DFT results

N(O) in alpha-quartz SiO₂ (P3₂21) (charge -1, C1 symmetry, local vibrational mode: the only one, an asymmetric Si-N-Si stretch) was studied in PBEsol at r2SCAN's lattice (remark: its lab check passed, but had no case like this), where its harmonic frequency equals 1283 cm-1.
An N atom (in C6H16NSi; bonded to 2 C and Si) of reacted SiH3(NiPr2) (split into C6H16NSi (on O) and H (on Hf)) on bare monoclinic HfO2(-111) (coverage 0.76 per nm²) was studied in PBEsol ΔSCF on r2SCAN+rVV10 geometries (remark: not checked against measurements; other products may be lower), where its N 1s photoelectron binding-energy shift ΔEb, taking N bonded to 2 C and Si in gaseous SiH₃(NiPr₂) as zero equals -0.08 eV.
HfO₂ in the tetragonal P42/nmc structure with Sc replacing 12.5% of the cations, charge-balanced by vacancies on 3.12% of the O sites (on a (111) polar-phase template at +2% epitaxial strain, in its own energetically favored orientation, one Hf₂₈Sc₄O₆₂ quasirandom configuration) was studied in HSE06 on r2SCAN+rVV10 geometries (remark: not checked against measurements; the tetragonal cell is distorted, and is tetragonal only on average), where its theoretical band-gap energy (counting any defect levels) equals 5.91 eV.
the reaction CHC(C)OH* → CHC(C)O* + H* on Ir(211) was studied in harmonic transition-state theory on r2SCAN+rVV10//rev-vdW-DF2 (remark: the same calculation in rev-vdW-DF2 missed its lab check on barriers), where its log10 k_fwd (s⁻¹) at 200 °C equals 6.0, its log10 k_fwd (s⁻¹) at 300 °C equals 7.2, its log10 k_fwd (s⁻¹) at 400 °C equals 8.1 and its log10(k_rev/s⁻¹) at 300 °C, per site at unit coverages equals 4.8.
gaseous Nb(NtBu)F3 (name: (tert-butylimido)trifluoroniobium) was studied in ωB97X-D3(BJ), where its Nb–N distance equals 1.721 Å, its centre-to-ligand Nb–F distance equals 1.879 Å, its smallest angle between two Nb–F bonds at the same Nb atom equals 111 °, its largest F–Nb–F bond angle equals 112 ° and its fluorine–niobium–nitrogen angle equals 107 °.
An In atom (bonded to 5 O; 2.77 Å from the defect) at interstitial H (charge +1; as a hydroxyl; nearest metals Zn at 2.5 Å, In at 2.5 Å, Zn at 2.7 Å, In at 2.8 Å and Ga at 3.5 Å) in amorphous InGaZnO_x (In/Ga/Zn molar ratio 3/1/2) was studied in r2SCAN (remark: not checked against measurements; a learned potential made the glass; includes a lasting rearrangement of the glass; without the cell's charged background, about 0.2 eV higher per unit of positive charge; with the core hole its sign may differ), where its initial-state In 1s core-level binding energy shift relative to the In average in the defect-free film equals 0.30 eV and its initial-state indium 1s core-electron binding energy minus that of the same atom without the defect equals 0.32 eV.
One impact of a neutral 25 eV Ar atom on F-modified Si(100) (13.5 F nm⁻² added to the bare p(2×2) buckled-dimer reconstruction) (incident along the normal, aimed at a point 0.1 Å from the middle of the widest gap between the top atoms, on a line that passes 1.44 Å from F 0.5 Å below the top and 0.89 Å from Si 3.5 Å below the top, slab at 0 K, at the moment of the greatest force on the projectile) was studied in RPBE on r2SCAN geometries (remark: not checked against measurements; one trajectory, not a mean), where its potential energy U, with U = 0 for the slab at rest and the projectile infinitely far away equals 14.65 eV.
Hf₀.₅Zr₀.₅O₂:Al (Pca2₁, 6.25% cation-site substitution, 1.56% of O sites vacant for charge balance) (Hf₁₅Zr₁₅Al₂O₆₃ SQS (one configuration), (111) film, in-plane strain +1% biaxial, single domain, long axis labelled 1, polarization axis labelled 3 with its sense taken from the fluorite parent) was studied in r2SCAN+rVV10, where its clamped-ion term e33^(0) equals 0.54 C/m2, its internal-strain term of e33 equals -1.79 C/m2 and its C33 at fixed internal atomic coordinates equals 438 GPa.
the gas-phase reaction Mo(MeCp)(CO)2(NO) + Si(NH2)4 → Mo(NH2)(CO)2(NO) + Si(NH2)3(cyclo[C(CH3)CHCHCHCH]) (second reactant: a molecular model of an amino group; surface modeled: silicon nitride) was studied in ωB97M-V//ωB97X-D3(BJ) (remark: not checked against measurements), where its enthalpy of reaction at 298 K equals 275.3 kJ/mol, its ΔG_rxn (100 °C, 1 bar) equals 258.2 kJ/mol, its ΔG_rxn (200 °C, 1 bar) equals 253.5 kJ/mol, its ΔG_rxn (300 °C, 1 bar) equals 248.8 kJ/mol and its ΔG_rxn (400 °C, 1 bar) equals 244.1 kJ/mol.
the gas-phase ion-pair formation e⁻ + GaMe3(CO) → GaMe3⁻ + CO⁺ + e⁻ was studied in PBE0-D3(BJ)//ωB97X-D3(BJ) (remark: not checked against measurements), where its thermodynamic energy threshold E_thr at 0 K equals 14.29 eV.
Within r2SCAN, a peroxide O-O bond arising from self-trapping of holes (net charge +2) in amorphous In-Ga-Zn-O with [In]:[Ga]:[Zn] = 3:1:1 (on atoms within a few Å of an O site at the top of the valence band, originally bonded to Zn at 1.98 Å, Ga at 2.01 Å, In at 2.14 Å, In at 2.27 Å) (remark: a learned potential made the glass; not checked against measurements, and a related check on crystals missed; a single hole may be bound too weakly; one site in one model) is found to have a charge-state transition level (2+/+) under the CBM of 1.04 eV and a charge-state transition level (2+/+) referenced to the VBM of 0.02 eV.
An O vacancy (charge +1; the missing O was bonded to 2 In and 1 Ga; nearest metals Ga at 1.9 Å, In at 2.1 Å, In at 2.4 Å, Ga at 3.0 Å and Ga at 3.4 Å) in amorphous oxide of In and Ga in the atomic ratio 1:2 was studied in r2SCAN (remark: not checked against measurements; a learned potential made the glass; this form is never the stable one in HSE06), where its standard deviation of the full EPR spectrum due to In, Ga and H hyperfine splittings equals 204.3 mT, its standard deviation of the full EPR spectrum due to In, Ga and H hyperfine splittings excluding the largest-contributing nucleus equals 41.4 mT and its spin PR (fraction of the ~180-atom supercell) equals 0.052.
An ordered monolayer of the phosphonic acid C10H6F17O3P (R-PO(OH)2 → RPO3H* + ½ H2, R = 1H,1H,2H,2H-perfluorodecyl) on pristine TiN(100) (areal density 2.8 nm⁻², 1-molecule supercell) was studied in rev-vdW-DF2 (remark: this kind of calculation missed its lab check), where its monolayer height, measured from the uncoated surface's highest atom to the molecules' highest atom with H omitted equals 13.5 Å.
Within r2SCAN, interstitial H in non-crystalline InGaZnO₄ (H bound to a pair of In atoms at distances of 1.92 and 1.97 Å, q = -1, no O closer to H than the one at 2.69 Å) (remark: a learned potential made the glass; this method's wavenumbers just missed their lab check) is found to have an ω_max of H (harmonic) of 1342 cm-1 and a Bader atomic charge of H of -0.45 e.
Within transition-state theory with Eckart tunneling on ωB97M-V//ωB97X-D3(BJ), the vapor-phase ligand metathesis of GaF₃ with SiH₂Cl₂ giving GaHF₂ and SiHCl₂F (remark: not checked against measurements) is found to have a log₁₀ reaction probability per collision (100 °C, high-pressure limit) of -5.9, a log₁₀ reaction probability per collision (200 °C, high-pressure limit) of -5.8, a log₁₀ reaction probability per collision (300 °C, high-pressure limit) of -5.7 and a log₁₀ reaction probability per collision (400 °C, high-pressure limit) of -5.6.
Within B3LYP-D4/C-PCM, the second transition state in the aqueous cleavage of the Ga-As bond of Ga(OH)2(H2O)-AsH2 (a cluster model of GaAs) by acid hydrolysis with H3O⁺ (2 further explicit waters, etchant at 1 mol/L, hydrolysis; at this point: Ga-As breaks) is found to have a Ga–As distance to the leaving group of 3.581 Å and an abs(ν_imag) of 46 cm-1.
Pd on Ge's site in diamond-cubic Ge (Fd-3m) (neutral) was studied in r2SCAN + T-matrix and Boltzmann transport (remark: this method missed its lab check; the change in the bonds probably reaches beyond the atoms calculated; rough, as its electronic state depends on the k-points; rough, as an atom is too loosely held to be harmonic; rough, as its distortion may be an artifact of one k-point), where its lattice thermal conductivity (LTC) with 1 × 10^17 defects/cm^3 at T = 300 K equals 58.3 W/(m K), its lattice component of the thermal conductivity at 300 K with 1 × 10¹⁸ defects per cm³ equals 51.9 W/(m K), its κL at 300 K with 1 × 10¹⁹ defects/cm³ equals 38.3 W/(m K), its lattice thermal conductivity at 300 K for a defect concentration of 1 × 10²⁰ cm⁻³ equals 17.9 W/(m K) and its lattice thermal conductivity (LTC) with 1 × 10^21 defects/cm^3 at T = 300 K equals 4.41 W/(m K).
the gas-phase reaction SiCl2(CH3)2 → C2H6 + SiCl2 was studied in optB88-vdW//PBE0-D3(BJ) (remark: not checked against measurements), where its reaction enthalpy at 298 K equals 189.7 kJ/mol.
the monoanion [HfF₅(H₂O)₂]⁻ in water solution (pentagonal bipyramid, 2S+1 = 1) was studied in B3LYP-D4/C-PCM with no outer waters, where its maximum harmonic vibrational wavenumber equals 3843 cm-1.
ZrO₂:Y (Pca2₁, 12.5% cation-site substitution, 3.12% of O sites vacant for charge balance) (Zr₂₈Y₄O₆₂ SQS (one configuration), (001) film, in-plane strain +2% biaxial, single domain, long axis labelled 1, polarization axis labelled 3 with its sense taken from the fluorite parent) was studied in LDA (remark: not checked against measurements; a more distorted form of the stress-free polar phase is lower), where its elastic stiffness coefficient c44 (Voigt notation) equals 70 GPa, its elastic stiffness coefficient c55 (Voigt notation) equals 65 GPa and its elastic stiffness coefficient c66 (Voigt notation) equals 90 GPa.
Within r2SCAN+rVV10, the band of the rock of CH3 bonded to Si (the 2nd highest in wavenumber of 3 such; one mode per cell) at the reacting site after the step N-H* + SiMe3Cl → N-SiMe2Cl* + CH4 on (0001) surface of β-Si₃N₄ bearing 6.0 NH₂ and 6.0 NH per square nanometer (computational cell 1.5 nm² in area) (remark: the product may have lower forms) is found to have a proportion of the band due to the named motion of 78 %.
Within ωB97X-D3(BJ), the transition state of the gas-phase oxidative addition RhCp(CO) + CH3CH2I → Rh(C2H5)CpI(CO) (on the singlet potential energy surface) is found to have a breaking C–I bond length of 2.40 Å, a Mayer bond order of the breaking C–I bond of 0.69, an interatomic distance R(Rh-C) of the incipient bond of 2.60 Å, a Mayer bond order between the bond-forming Rh and C atoms of 0.28, an interatomic distance R(Rh-I) of the incipient bond of 2.63 Å and a Mayer bond order between the bond-forming Rh and I atoms of 0.63.
Within r2SCAN+rVV10//rev-vdW-DF2, the reaction Ni(Me-amd)* → Ni* + Me-amd* on Ni(111) (Me-amd: N,N'-dimethylacetamidinate) (remark: this method puts whole depositions too far uphill) is found to have a reaction energy with each species adsorbed separately of 0.18 eV.
CH₃NH₂(a) → CH₃NH(a) + H(a) on CoSi(100)-Co/Si was studied in rev-vdW-DF2, where its dTS(N-H), breaking bond equals 1.34 Å, its TS imaginary mode frequency with a frozen slab (absolute value) equals 976 cm-1, its q_Bader(ads) at the TS equals -0.28 e and its ΔE_ZPE‡ for the forward reaction equals -0.18 eV.
the reaction PhEt* → cyclo[C(CHCH3)CHCHCHCHCH]* + H* on Ru(10-11) (PhEt: ethylbenzene) was studied in harmonic transition-state theory on optB88-vdW//rev-vdW-DF2 (remark: the same calculation in rev-vdW-DF2 missed its lab check on barriers), where its log10 k_fwd (s⁻¹) at 200 °C equals 12.0, its log10 k_fwd (s⁻¹) at 300 °C equals 12.2, its log10 k_fwd (s⁻¹) at 400 °C equals 12.4, its log10(k_rev/s⁻¹) at 300 °C, per site at unit coverages equals 6.0 and its log10 of the reactive sticking coefficient at 300 °C equals 0.0.
the gas-phase ion-pair formation e⁻ + Si(tBu)F3 → SiF3⁻ + tBu⁺ + e⁻ was studied in PBE0-D3(BJ)//ωB97X-D3(BJ) (remark: not checked against measurements), where its thermodynamic energy threshold E_thr at 0 K equals 8.15 eV.
Within B3LYP-D4/C-PCM with no outer waters, the aqueous species Ru(C₂H₂O₂S)(H₂O)₄⁺ (octahedral, doublet, ligand bound by 1 carboxyl O and 1 thiol S; ligand, in any protonation state: thioglycolate) is found to have a d(O–H) of the most positively charged hydrogen of 0.973 Å, a ZPVE of 378.7 kJ/mol and a CN(Ru) of 6.
the gas-phase silylation TiF4 + Si2H6 → Ti(SiH3)F3 + SiH3F was studied in ωB97X-D3(BJ), where its ΔS‡ (298 K, 1 bar, singlet path, vs. separated reactants) equals -153.1 J/(mol K) and its ΔZPE‡ (singlet, relative to separated reactants) equals 6.5 kJ/mol.
Within rev-vdW-DF2, ring-C6 adsorbed on Ni/Si-terminated NiSi(111) (ring-C6: a ring of bare carbon atoms) (remark: this method missed its lab check; the surface itself rearranges) is found to have a formation energy referenced to gas-phase CH₄ and H₂ of 10.47 eV.
a near-interfacial (V_O + 2 F) defect in the a-Al₂O₃/bixbyite In₂O₃(001) heterostructure (at a depth of 0.1 Å in amorphous Al₂O₃ from interface 1) was studied in HISS (remark: one site in one model; a nearby site is lower; a lower state of another sort isn't counted; a lower structure may be missing; not checked against measurements), where its binding energy (positive if bound) relative to 2 free F atoms (Fermi level at the VBM of bixbyite In2O3) equals 3.37 eV and its binding energy (positive if bound) relative to 2 free F atoms (Fermi level at mid-gap of bixbyite In2O3) equals 6.92 eV.
Ge(Se) in monoclinic As₂Se₃ (4e Wyckoff site, 2 As neighbours, mean distance 2.43 Å) was studied in DD-RSH-CAM, where its shortest Ge–Se bond length, q = +2 equals 2.57 Å, its magnitude of the Ge displacement from its lattice site for defect charge +2 equals 1.89 Å, its shortest Ge–As bond length, q = 0 equals 2.47 Å, its magnitude of the Ge displacement from its lattice site for defect charge 0 equals 0.60 Å, its shortest Ge–As bond length, q = -1 equals 2.50 Å and its magnitude of the Ge displacement from its lattice site for defect charge -1 equals 0.21 Å.
monoclinic P21/c HfO₂ with 6.25% cation-site Yb doping and 1.56% of O sites vacant for charge compensation (fully relaxed, single Hf₃₀Yb₂O₆₃ SQS) was studied in LDA, where its average clamped static dielectric constant equals 17.1, its lowest principal static dielectric constant at constant strain equals 14.2, its middle principal static relative permittivity at fixed strain equals 17.8 and its ε_max^S (static, largest principal value) equals 19.4.